We ran CCSD(T)//ωB97X-D3(BJ) on the gas-phase dissociation BBr3(PMe3) → BBr3 + PMe3 (remark: not checked against measurements) and found that its bond dissociation energy at 0 K is 1.55 eV. When gaseous Mo(allyl)(CO)2 (name: (allyl)dicarbonylmolybdenum) is calculated with CCSD(T)//ωB97X-D3(BJ) (remark: not checked against measurements), the anion vertical detachment energy is 2.24 eV.